Relaxed structures from a DFT study of these cases:
- an O vacancy with 2 N in place of 2 O beside it near the interface of SiO2 on the polar faces of GaN
- an O vacancy near the interface of SiO2 on the polar faces of GaN

They can include metastable forms and reference structures, such as a clean host or a free molecule. Learned potentials proposed many of the starting structures, and made any amorphous part.

A periodic cell (Ga79H6N77O70Si33, charge +3, net moment 1 μB), relaxed in r2SCAN:
265
Lattice="11.4786 0 0 -0.4415 11.4701 0 0.483 -0.349 25.1699" pbc="T T T"
N 2.311 8.865 0.437
N 8.472 7.222 0.519
N 4.605 11.135 0.598
N 9.392 4.206 0.709
N 3.23 5.757 0.724
N 0.128 6.503 0.727
N 5.422 8.034 0.686
N 1.904 0.488 0.843
N 6.259 4.907 0.75
N 10.724 9.589 0.828
N 7.735 10.373 0.843
N 10.325 1.21 0.908
N 7.208 1.95 0.894
N 1.021 3.496 0.853
N 4.121 2.75 0.965
Ga 10.265 7.761 1.244
Ga 4.083 9.371 1.201
Ga 3.734 0.91 1.332
Ga 8.025 5.454 1.261
Ga 1.89 7.085 1.259
Ga 7.208 8.57 1.314
Ga 1.044 10.117 1.306
Ga 6.771 0.137 1.364
Ga 8.987 2.454 1.426
Ga 2.774 4.022 1.435
Ga 11.131 4.763 1.359
Ga 5.006 6.227 1.364
Ga 0.576 1.729 1.485
Ga 5.891 3.211 1.516
Ga 9.467 10.913 1.485
N 10.263 7.808 3.249
N 4.1 9.349 3.221
N 6.762 0.155 3.34
N 3.692 0.925 3.326
N 11.157 4.758 3.331
N 8.07 5.527 3.265
N 4.992 6.288 3.318
N 1.907 7.078 3.258
N 7.198 8.567 3.279
N 1.035 10.102 3.284
N 0.595 1.712 3.417
N 8.961 2.472 3.392
N 5.878 3.221 3.44
N 2.779 4.011 3.379
N 9.429 10.878 3.42
Ga 1.927 0.414 3.938
Ga 3.223 5.805 3.94
Ga 0.131 6.558 3.889
Ga 8.518 7.295 3.917
Ga 5.421 8.082 3.9
Ga 2.36 8.845 3.917
Ga 10.753 9.573 3.927
Ga 7.643 10.349 3.942
Ga 4.554 11.113 3.934
Ga 10.3 1.207 4.001
Ga 7.202 1.932 3.993
Ga 4.095 2.71 3.986
Ga 1.011 3.507 3.981
Ga 9.386 4.272 3.951
Ga 6.324 5.029 3.957
N 1.915 0.425 5.909
N 1.011 3.5 5.929
N 9.388 4.284 5.928
N 6.312 5.039 5.923
N 3.232 5.803 5.914
N 0.14 6.564 5.894
N 8.519 7.319 5.904
N 5.434 8.086 5.898
N 2.362 8.858 5.91
N 10.757 9.595 5.904
N 7.641 10.363 5.916
N 4.556 11.128 5.921
N 10.298 1.208 5.968
N 7.188 1.956 5.953
N 4.092 2.728 5.958
Ga 6.764 0.166 6.536
Ga 3.668 0.929 6.54
Ga 0.611 1.708 6.532
Ga 8.952 2.491 6.518
Ga 5.869 3.257 6.53
Ga 2.763 4.024 6.533
Ga 11.171 4.772 6.506
Ga 4.996 6.307 6.542
Ga 1.911 7.074 6.505
Ga 10.282 7.829 6.514
Ga 7.196 8.59 6.533
Ga 4.129 9.354 6.542
Ga 1.03 10.131 6.527
Ga 9.417 10.866 6.497
Ga 8.059 5.55 6.551
N 6.777 0.181 8.521
N 3.67 0.938 8.521
N 0.626 1.704 8.508
N 8.937 2.506 8.488
N 5.86 3.277 8.508
N 2.733 4.038 8.497
N 11.181 4.763 8.482
N 8.037 5.558 8.541
N 5.003 6.304 8.539
N 1.925 7.084 8.5
N 10.274 7.845 8.519
N 7.199 8.608 8.522
N 1.035 10.156 8.526
N 9.431 10.87 8.464
N 4.144 9.367 8.557
Ga 10.302 1.21 8.97
Ga 4.07 2.765 9.047
Ga 0.141 6.55 9.005
Ga 7.158 1.983 9.076
Ga 9.404 4.305 9.054
Ga 3.246 5.78 9.126
Ga 8.494 7.329 9.139
Ga 2.35 8.882 9.068
Ga 10.757 9.64 9.116
Ga 7.685 10.389 9.138
Ga 4.576 11.179 9.124
Ga 1.927 0.453 9.212
Ga 0.998 3.476 9.181
Ga 6.286 5.026 9.228
Ga 5.468 8.065 9.165
N 10.251 1.254 10.883
N 4.023 2.811 10.941
N 9.404 4.307 11.018
N 0.156 6.577 10.985
N 7.149 2.005 11.104
N 3.228 5.799 11.13
N 2.374 8.883 11.093
N 7.75 10.412 11.091
N 0.94 3.427 11.191
N 8.506 7.321 11.165
N 5.483 8.081 11.199
N 10.8 9.626 11.155
N 4.594 11.192 11.168
N 1.962 0.454 11.291
Ga 8.945 2.52 11.292
N 6.244 5.017 11.301
Ga 1.911 7.084 11.382
Ga 10.296 7.829 11.425
Ga 4.158 9.387 11.447
Ga 6.851 0.199 11.748
Ga 3.77 1.093 11.722
Ga 5.735 3.174 11.728
Ga 11.164 4.797 11.689
Ga 9.511 10.999 11.712
Ga 0.441 1.59 11.813
Ga 2.722 3.992 11.797
Ga 8.068 5.505 11.784
Ga 7.259 8.672 11.823
Ga 4.935 6.334 11.943
Ga 1.068 10.128 11.896
N 10.998 0.356 13.189
O 4.891 1.999 13.184
H 2.807 3.984 13.318
O 11.092 5.443 13.384
O 7.168 0.135 13.522
O 8.407 5.229 13.522
O 7.312 8.962 13.618
O 1.407 9.602 13.633
O 4.653 6.629 13.773
Si 9.799 5.255 14.326
Si 7.168 10.346 14.428
Si 10.337 0.279 14.685
Si 4.912 2.338 14.795
O 6.03 3.532 14.915
O 3.647 10.286 14.897
Si 2.25 9.502 14.967
O 8.679 10.779 14.993
O 9.916 3.817 15.085
Si 3.944 6.532 15.19
O 2.679 7.799 15.168
O 3.431 2.787 15.287
O 2.855 5.346 15.324
O 9.804 6.501 15.384
H 1.9 7.341 15.532
O 5.301 1.051 15.669
O 6.128 10.21 15.663
N 10.888 1.346 15.828
O 0.903 3.536 15.766
Si 2.469 3.892 15.972
O 7.42 5.685 16.018
Si 4.724 10.944 15.979
Si 10.879 3.045 16.128
Si 6.767 4.193 16.221
O 1.448 9.732 16.305
Si 8.622 6.725 16.468
O 4.779 6.761 16.556
O 8.291 8.317 16.634
O 7.808 3.127 16.826
O 10.456 9.859 16.838
O 5.564 4.402 17.288
O 2.683 3.999 17.532
Si 8.991 9.516 17.501
O 4.162 10.696 17.458
O 10.276 3.207 17.627
Si 0.43 9.619 17.564
O 8.008 10.79 17.698
Si 5.261 5.874 17.903
O 9.131 6.265 17.928
Si 8.725 3.056 18.178
O 0.555 8.139 18.227
O 0.828 10.802 18.581
O 6.603 6.354 18.695
O 8.524 1.642 18.895
Si 2.719 4.797 18.932
O 4.03 5.767 18.924
Si 4.778 -0.239 19.006
Si 7.92 0.149 19.02
O 9.433 9.114 19.008
O 6.33 0.175 19.108
O 1.422 5.753 19.078
Si 8.115 5.85 19.13
O 3.906 1.113 19.221
O 8.252 4.229 19.195
Si 0.968 7.239 19.546
O 2.82 3.604 19.982
O 3.911 10.007 19.985
Si 1.116 -0.178 20.14
O 2.247 7.952 20.213
Si 3.102 2.046 20.306
O 8.038 10.879 20.346
O 1.633 1.33 20.389
Si 9.401 10.022 20.377
O 8.58 6.545 20.494
O 10.593 11.106 20.499
O 11.205 7.059 20.58
Si 2.798 9.295 20.942
O 1.552 10.32 21.07
Si 9.776 7.288 21.308
O 9.505 8.874 21.482
O 4.021 2.172 21.616
O 5.354 0.026 22.324
O 3.231 8.874 22.446
Si 4.866 1.477 22.794
O 9.688 6.717 22.838
O 5.74 8.959 23.393
O 4.923 4.452 23.522
O 11.09 4.577 23.549
O 1.104 7.663 23.523
O 6.086 2.237 23.551
O 9.777 2.229 23.631
O 8.382 4.43 23.644
O 2.337 5.056 23.561
O 1.132 1.194 23.723
O 6.99 6.562 23.655
O 7.808 -0.248 23.798
O 4.296 6.907 23.802
O 8.346 8.631 23.828
Si 2.293 8.698 23.781
Ga 5.622 10.698 23.765
O 9.934 10.652 23.82
O 3.713 1.073 23.933
Ga 0.77 5.904 23.93
Si 8.546 7.043 23.945
O 1.694 10.216 23.865
Si 9.808 3.771 24.049
Ga 6.621 4.009 23.957
Ga 10.867 0.898 24.095
Si 3.788 5.385 24.092
Si 5.752 7.562 24.08
Si 2.336 0.299 24.248
Si 8.466 10.168 24.236
H 7.664 1.575 25.036
H 1.514 3.103 24.998
H 11.148 9.36 24.98
H 4.673 2.434 25.118

A periodic cell (Ga79H6N77O70Si33, charge +2), relaxed in r2SCAN:
265
Lattice="11.4786 0 0 -0.4415 11.4701 0 0.483 -0.349 25.1699" pbc="T T T"
N 8.477 7.277 0.514
N 2.32 8.902 0.455
N 4.612 11.185 0.636
N 9.402 4.245 0.732
N 5.429 8.075 0.715
N 6.268 4.941 0.765
N 3.238 5.791 0.753
N 0.134 6.537 0.761
N 10.735 9.633 0.85
N 1.916 0.521 0.867
N 10.335 1.247 0.936
N 7.223 1.985 0.923
N 1.032 3.525 0.887
N 7.74 10.413 0.854
N 4.14 2.781 1
Ga 4.09 9.413 1.233
Ga 8.034 5.5 1.276
Ga 1.9 7.124 1.29
Ga 10.275 7.803 1.27
Ga 7.217 8.611 1.346
Ga 1.058 10.149 1.339
Ga 6.781 0.174 1.409
Ga 3.741 0.945 1.389
Ga 11.143 4.795 1.397
Ga 5.019 6.263 1.39
Ga 0.587 1.757 1.527
Ga 9.002 2.494 1.466
Ga 5.909 3.248 1.55
Ga 2.787 4.052 1.468
Ga 9.472 10.949 1.516
N 4.122 9.383 3.248
N 8.094 5.558 3.284
N 5.019 6.318 3.339
N 1.928 7.112 3.28
N 10.28 7.844 3.271
N 7.222 8.602 3.306
N 1.052 10.136 3.313
N 6.787 0.184 3.381
N 3.707 0.95 3.374
N 8.987 2.497 3.429
N 2.799 4.035 3.408
N 11.178 4.782 3.365
N 9.447 10.91 3.45
N 0.614 1.735 3.458
N 5.907 3.247 3.472
Ga 0.15 6.591 3.918
Ga 5.445 8.114 3.937
Ga 1.943 0.438 4.002
Ga 7.231 1.96 4.045
Ga 4.122 2.738 4.027
Ga 1.032 3.53 4.028
Ga 9.405 4.299 3.994
Ga 6.349 5.059 3.993
Ga 3.247 5.835 3.961
Ga 8.539 7.325 3.954
Ga 2.381 8.881 3.952
Ga 10.772 9.607 3.971
Ga 7.67 10.378 4
Ga 4.58 11.139 3.984
Ga 10.321 1.231 4.058
N 3.27 5.827 5.915
N 0.168 6.594 5.903
N 8.549 7.34 5.931
N 5.468 8.116 5.924
N 2.392 8.895 5.928
N 10.785 9.628 5.941
N 1.938 0.445 5.978
N 10.334 1.224 6.027
N 7.234 1.973 6.003
N 4.132 2.746 5.991
N 1.042 3.516 5.977
N 9.413 4.295 5.968
N 6.347 5.058 5.952
N 7.686 10.388 5.972
N 4.596 11.149 5.963
Ga 11.197 4.807 6.535
Ga 1.95 7.102 6.519
Ga 6.802 0.185 6.601
Ga 3.707 0.947 6.586
Ga 0.635 1.73 6.612
Ga 8.996 2.502 6.598
Ga 5.912 3.275 6.576
Ga 2.809 4.056 6.558
Ga 8.093 5.574 6.599
Ga 5.028 6.333 6.572
Ga 10.314 7.86 6.559
Ga 7.231 8.61 6.589
Ga 4.155 9.373 6.597
Ga 1.054 10.136 6.604
Ga 9.46 10.886 6.592
N 5.915 3.278 8.546
N 2.799 4.071 8.505
N 11.204 4.803 8.492
N 5.047 6.326 8.542
N 1.983 7.108 8.458
N 10.314 7.877 8.529
N 6.826 0.194 8.581
N 3.718 0.945 8.562
N 0.657 1.727 8.625
N 9.002 2.494 8.585
N 8.081 5.571 8.578
N 7.25 8.623 8.569
N 4.177 9.377 8.594
N 1.056 10.143 8.602
N 9.487 10.889 8.573
Ga 0.216 6.609 9.026
Ga 10.341 1.202 9.136
Ga 4.114 2.783 9.081
Ga 9.443 4.319 9.108
Ga 1.987 0.429 9.236
Ga 7.209 1.991 9.16
Ga 1.057 3.565 9.151
Ga 3.276 5.839 9.178
Ga 8.567 7.347 9.2
Ga 5.509 8.073 9.206
Ga 2.383 8.851 9.171
Ga 7.73 10.397 9.221
Ga 4.624 11.176 9.184
Ga 6.312 5.047 9.251
Ga 10.783 9.617 9.271
N 0.278 6.622 10.905
N 4.067 2.801 10.969
N 9.438 4.313 11.076
N 3.291 5.841 11.1
N 2.417 8.867 11.134
N 10.345 1.242 11.162
N 7.22 2.001 11.194
N 1.011 3.572 11.174
N 8.571 7.324 11.189
N 5.531 8.081 11.227
N 7.802 10.425 11.166
N 4.652 11.183 11.221
N 2.009 0.45 11.349
N 6.263 5.011 11.278
N 10.807 9.579 11.328
Ga 9.003 2.542 11.455
Ga 4.182 9.368 11.486
Ga 0.648 1.758 11.556
Ga 11.198 4.938 11.623
Ga 5.779 3.182 11.749
Ga 10.395 7.681 11.687
Ga 6.899 0.189 11.84
Ga 3.827 1.083 11.775
Ga 2.828 4.088 11.789
Ga 8.053 5.532 11.772
Ga 1.961 7.058 11.821
Ga 7.307 8.653 11.832
Ga 4.954 6.326 11.992
Ga 1.119 10.072 11.973
Ga 9.538 10.955 11.963
O 10.68 6.011 13.108
O 4.914 1.905 13.188
H 2.861 3.981 13.307
H 1.773 6.893 13.324
O 7.343 0.091 13.606
O 8.18 5.33 13.558
O 7.338 8.902 13.64
N 10.91 -0.111 13.704
O 1.342 9.558 13.699
O 4.725 6.462 13.811
Si 9.643 5.389 14.206
O 10.064 3.846 14.548
Si 7.037 10.226 14.49
Si 4.906 2.329 14.775
O 5.992 3.557 14.769
O 3.355 10.638 14.947
Si 2.268 9.419 14.995
N 10.571 1.209 15.129
Si 3.878 6.61 15.182
O 3.059 8.022 15.159
O 3.45 2.796 15.27
O 2.789 5.383 15.314
Si 9.917 11.058 15.271
O 0.925 3.348 15.406
O 9.753 6.402 15.463
O 5.812 10.072 15.517
O 8.403 10.454 15.474
Si 10.869 2.863 15.571
O 5.385 1.109 15.711
Si 2.402 3.899 15.838
Si 4.571 11.021 15.961
Si 6.709 4.121 16.117
O 7.38 5.607 16.077
O 1.358 9.666 16.311
O 7.796 3.013 16.543
Si 8.556 6.649 16.515
O 4.789 6.609 16.566
O 8.162 8.22 16.588
O 10.355 10.092 16.611
O 10.278 2.933 17.103
O 5.534 4.203 17.23
Si 8.625 9.617 17.253
O 2.397 3.924 17.432
Si 0.347 9.645 17.532
O 4.146 10.772 17.488
O 7.432 10.604 17.718
Si 8.784 2.87 17.821
Si 5.204 5.677 17.857
O 9.082 6.3 17.99
O 0.329 8.188 18.222
O 8.562 1.468 18.578
O 0.622 10.851 18.554
O 6.549 6.056 18.735
O 9.395 9.389 18.687
Si 2.549 4.726 18.821
O 3.944 5.562 18.849
O 8.406 4.025 18.901
Si 4.661 -0.172 19.031
Si 7.708 0.15 18.988
O 1.319 5.773 18.977
Si 8.097 5.616 19.085
O 3.674 1.099 19.217
O 6.158 0.405 19.263
Si 0.857 7.24 19.474
O 2.576 3.564 19.924
O 3.841 10.029 19.978
O 2.159 7.958 20.102
Si 0.975 -0.215 20.158
Si 9.253 9.994 20.21
Si 2.915 2.039 20.319
O 7.92 10.896 20.275
O 1.46 1.292 20.468
O 8.568 6.17 20.518
O 11.126 7.038 20.545
O 10.478 10.984 20.565
Si 2.721 9.268 20.887
O 1.46 10.272 21.019
O 9.178 8.702 21.147
Si 9.656 7.158 21.218
O 3.902 2.181 21.59
O 5.28 0.062 22.356
O 3.169 8.816 22.377
Si 4.804 1.536 22.771
O 9.639 6.769 22.805
O 5.689 9.026 23.448
O 6.058 2.293 23.48
O 4.919 4.51 23.54
O 9.796 2.277 23.648
O 11.068 4.651 23.563
O 2.332 5.111 23.591
O 1.074 7.724 23.578
O 1.132 1.217 23.749
O 8.372 4.455 23.663
O 6.98 6.631 23.668
O 7.795 -0.192 23.813
O 4.284 6.959 23.838
Si 2.305 8.726 23.776
O 8.35 8.702 23.792
O 1.792 10.273 23.845
O 9.928 10.701 23.828
Ga 5.602 10.777 23.796
Si 8.536 7.115 23.941
O 3.695 1.184 23.965
Ga 6.611 4.035 23.967
Ga 0.765 5.955 23.967
Ga 10.871 0.939 24.127
Si 9.805 3.818 24.072
Si 3.784 5.432 24.124
Si 5.74 7.619 24.112
Si 8.458 10.226 24.248
Si 2.353 0.349 24.276
H 1.524 3.127 25.032
H 11.158 9.396 25.001
H 7.693 1.602 25.066
H 4.676 2.444 25.152

A periodic cell (Ga79H6N77O70Si33, charge +3, net moment 1 μB), relaxed in r2SCAN:
265
Lattice="11.4786 0 0 -0.4415 11.4701 0 0.483 -0.349 25.1699" pbc="T T T"
N 2.303 8.848 0.445
N 8.459 7.209 0.517
N 4.589 11.125 0.626
N 9.383 4.185 0.723
N 3.22 5.734 0.736
N 0.118 6.483 0.742
N 5.408 8.014 0.7
N 6.25 4.883 0.766
N 10.71 9.572 0.84
N 1.889 0.468 0.853
N 10.31 1.188 0.928
N 7.198 1.927 0.923
N 1.006 3.468 0.873
N 7.717 10.357 0.858
N 4.11 2.724 0.992
Ga 4.069 9.352 1.221
Ga 8.015 5.436 1.275
Ga 1.882 7.066 1.276
Ga 10.253 7.742 1.26
Ga 7.194 8.551 1.333
Ga 1.032 10.094 1.321
Ga 6.755 0.117 1.404
Ga 3.713 0.887 1.371
Ga 11.121 4.741 1.382
Ga 4.995 6.204 1.38
Ga 0.561 1.702 1.516
Ga 8.977 2.435 1.456
Ga 5.88 3.188 1.542
Ga 2.76 3.997 1.453
Ga 9.45 10.891 1.511
N 4.085 9.318 3.234
N 8.06 5.489 3.279
N 4.981 6.252 3.329
N 1.894 7.046 3.269
N 10.249 7.778 3.263
N 7.186 8.536 3.298
N 1.016 10.073 3.3
N 6.749 0.12 3.378
N 3.669 0.889 3.359
N 0.576 1.672 3.449
N 8.952 2.433 3.422
N 2.76 3.972 3.395
N 11.143 4.718 3.353
N 9.413 10.845 3.447
N 5.866 3.184 3.466
Ga 0.117 6.521 3.906
Ga 8.505 7.256 3.934
Ga 5.404 8.047 3.918
Ga 2.343 8.815 3.934
Ga 1.905 0.375 3.983
Ga 10.285 1.167 4.046
Ga 7.193 1.9 4.03
Ga 4.079 2.675 4.014
Ga 0.996 3.467 4.015
Ga 9.372 4.233 3.984
Ga 6.311 4.994 3.982
Ga 3.21 5.767 3.951
Ga 10.739 9.54 3.958
Ga 7.633 10.312 3.983
Ga 4.535 11.076 3.964
N 6.299 4.992 5.943
N 3.219 5.751 5.91
N 0.123 6.513 5.898
N 8.504 7.261 5.911
N 5.411 8.041 5.906
N 2.342 8.823 5.915
N 10.739 9.554 5.94
N 4.534 11.082 5.945
N 1.887 0.377 5.962
N 10.285 1.152 6.023
N 7.184 1.912 5.993
N 4.075 2.68 5.983
N 0.993 3.444 5.967
N 9.37 4.222 5.965
N 7.635 10.316 5.966
Ga 11.152 4.726 6.535
Ga 1.903 7.029 6.505
Ga 10.265 7.776 6.53
Ga 7.177 8.522 6.544
Ga 6.738 0.121 6.558
Ga 3.648 0.882 6.574
Ga 0.588 1.661 6.597
Ga 8.948 2.432 6.583
Ga 5.853 3.211 6.558
Ga 2.751 3.985 6.561
Ga 8.045 5.497 6.585
Ga 4.973 6.258 6.559
Ga 4.104 9.304 6.573
Ga 1.014 10.072 6.581
Ga 9.411 10.815 6.568
N 1.927 7.033 8.448
N 6.737 0.13 8.537
N 5.842 3.212 8.53
N 2.719 3.992 8.519
N 11.151 4.705 8.502
N 4.977 6.244 8.536
N 10.256 7.778 8.509
N 7.182 8.516 8.519
N 3.638 0.881 8.556
N 0.594 1.649 8.61
N 8.947 2.414 8.585
N 8.024 5.488 8.572
N 4.118 9.306 8.577
N 1.011 10.082 8.592
N 9.423 10.807 8.591
Ga 0.166 6.513 9.007
Ga 10.299 1.141 9.11
Ga 7.137 1.925 9.117
Ga 4.045 2.712 9.078
Ga 9.384 4.241 9.107
Ga 2.329 8.776 9.148
Ga 7.609 10.299 9.097
Ga 0.99 3.458 9.196
Ga 6.252 4.973 9.238
Ga 3.209 5.758 9.18
Ga 8.503 7.264 9.182
Ga 5.441 7.994 9.175
Ga 10.755 9.508 9.183
Ga 4.537 11.112 9.155
Ga 1.911 0.379 9.26
N 0.222 6.526 10.883
N 3.99 2.736 10.971
N 7.627 10.302 11.044
N 7.134 1.939 11.126
N 9.373 4.215 11.089
N 3.215 5.76 11.114
N 2.355 8.793 11.118
N 10.269 1.117 11.222
N 0.917 3.437 11.241
N 8.501 7.245 11.179
N 5.453 8.007 11.19
N 4.554 11.126 11.206
N 6.202 4.945 11.275
N 10.765 9.475 11.322
N 1.931 0.396 11.366
Ga 8.914 2.44 11.43
Ga 4.12 9.301 11.468
Ga 9.386 10.755 11.48
Ga 11.138 4.844 11.617
Ga 6.798 0.138 11.747
Ga 5.708 3.123 11.739
Ga 10.332 7.564 11.681
Ga 3.757 1.035 11.79
Ga 0.546 1.639 11.832
Ga 2.745 4.004 11.809
Ga 7.992 5.446 11.776
Ga 1.891 6.988 11.811
Ga 7.208 8.55 11.82
Ga 1.1 10.016 11.933
Ga 4.89 6.264 11.969
O 10.629 5.995 13.072
O 4.901 1.983 13.216
H 2.78 3.939 13.334
H 1.68 6.942 13.323
O 7.272 0.145 13.485
O 8.158 5.287 13.57
O 7.267 8.936 13.602
O 1.353 9.773 13.717
O 4.761 6.544 13.781
N 11.431 0.781 14.232
Si 9.609 5.451 14.219
Si 7.146 10.328 14.393
O 10.081 3.971 14.722
Si 4.944 2.428 14.803
O 6.029 3.656 14.823
O 3.544 10.676 14.895
Si 2.353 9.558 14.952
O 8.692 10.647 14.958
O 3.058 8.119 15.063
Si 3.932 6.746 15.152
O 3.493 2.902 15.326
O 2.881 5.508 15.336
Si 10.521 -0.2 15.36
N 10.888 1.446 15.399
O 9.733 6.581 15.376
O 0.985 3.617 15.569
O 6.068 10.265 15.598
O 5.445 1.215 15.734
Si 10.952 3.168 15.825
Si 2.515 4.053 15.917
O 7.383 5.815 16.045
Si 4.719 11.106 15.952
Si 6.733 4.308 16.139
O 1.47 9.846 16.29
O 4.829 6.844 16.538
Si 8.588 6.823 16.479
O 7.848 3.257 16.647
O 8.325 8.441 16.608
O 10.438 10.23 16.68
O 10.314 3.258 17.314
O 5.563 4.447 17.25
O 2.558 4.086 17.506
Si 8.913 9.66 17.466
O 4.218 10.821 17.456
Si 0.539 9.742 17.559
O 7.916 10.897 17.627
Si 5.247 5.938 17.844
O 9.126 6.435 17.939
Si 8.794 3.15 17.964
O 0.461 8.263 18.177
O 0.771 10.932 18.593
O 8.609 1.739 18.707
O 6.593 6.367 18.688
Si 2.69 4.891 18.891
O 4.012 5.836 18.867
O 9.584 9.373 18.887
Si 4.797 -0.127 19.002
Si 7.914 0.31 18.965
O 8.357 4.283 19.037
O 6.337 0.363 19.134
O 1.403 5.867 19.082
Si 8.11 5.89 19.093
O 3.876 1.189 19.227
Si 0.928 7.353 19.505
O 2.843 3.711 19.963
O 3.969 10.09 19.969
O 2.191 8.133 20.115
Si 1.139 -0.05 20.181
Si 3.099 2.155 20.305
O 8.087 11.028 20.255
O 1.605 1.474 20.377
Si 9.427 10.146 20.354
O 8.564 6.533 20.484
O 11.162 7.191 20.538
O 10.641 11.17 20.605
Si 2.833 9.394 20.919
O 1.649 10.492 21.069
Si 9.728 7.338 21.282
O 9.37 8.92 21.367
O 4.012 2.219 21.624
O 5.316 0.036 22.35
O 3.218 8.868 22.4
Si 4.837 1.497 22.806
O 9.666 6.773 22.81
O 5.696 8.966 23.428
O 4.925 4.467 23.523
O 1.12 7.646 23.515
O 6.069 2.238 23.564
O 9.775 2.231 23.635
O 11.058 4.603 23.553
O 2.328 5.031 23.574
O 1.108 1.161 23.727
O 8.373 4.439 23.657
O 6.968 6.567 23.654
O 7.785 -0.251 23.808
O 4.263 6.909 23.815
O 8.319 8.633 23.826
Si 2.311 8.682 23.768
O 9.907 10.645 23.822
Ga 5.594 10.711 23.795
O 3.679 1.103 23.94
Si 8.526 7.043 23.944
O 1.724 10.204 23.858
Ga 6.612 4.004 23.979
Ga 0.771 5.894 23.95
Ga 10.846 0.887 24.12
Si 9.796 3.771 24.064
Si 3.776 5.374 24.105
Si 5.727 7.559 24.096
Si 2.325 0.289 24.259
Si 8.441 10.164 24.253
H 1.499 3.069 25.019
H 11.13 9.344 24.993
H 7.654 1.549 25.065
H 4.663 2.396 25.145
